| Formula | Space group | Case | Method | Remark | Result |
|---|---|---|---|---|---|
| gas-phase dissociative electron attachment e⁻ + tBuI → tBu + I⁻ | - | parent molecule: tert-butyl iodide | r2SCAN-D4//ωB97X-D3(BJ) | not checked against measurements | thermochemical threshold energy at 0 K -0.93 eV |
| beta-Si₃N₄ | P6₃/m, hexagonal | H–C complex (Hᵢ–C_Si), charge state +1 | r²SCAN | - | Bader charge of Si (one atom 3.2 Å from the defect's centre) 3.07 e; Bader charge of Si (one atom 3.3 Å from the defect's centre) 3.08 e; Bader charge of Si (one atom 3.5 Å from the defect's centre) 3.08 e |
| interstitial O in amorphous In-Ga-Zn oxide (In:Ga:Zn = 10:1:1) | - | at a site where it rests at charge 0 as a peroxide ion, with O bonded to In at 2.09 Å, In at 2.24 Å, and O bonded to Zn at 2.06 Å, In at 2.14 Å | r²SCAN | a learned potential made the glass; not checked against measurements, and a related check on crystals missed; a single hole may be bound too weakly; one site in one model; a lower form of another sort isn't counted | effective correlation energy U -0.50 eV |
| oxygen vacancy near the a-SiO₂/a-InGaZnO₄ interface | - | 2.2 Å into the amorphous InGaZnO4 from interface 1, total charge 0, reaction: the O vacancy + H2 → 2 H on its cations | HISS | one path at one site in one model; may include a change elsewhere in the stack; not checked against measurements | energy of the initial state relative to the neutral site alone and H2 in the gas 0.39 eV; energy of the transition state relative to the neutral site alone and H2 in the gas 1.20 eV; energy of the final state relative to the neutral site alone and H2 in the gas 0.31 eV |